Ir2 V1 Zn1 [P4/mmm, tetragonal], Cu on the Zn site (Cu(Zn)), sublattice concentration 1/8 | HSE12 | electronic density of states near the Fermi level (within about 0.4 eV): 0.394 states/eV per atom
La2Pt6Zn [P-3m1], (0001) surface, 18.2 Å film | BEEF-vdW | calculated bandgap: 0.00 eV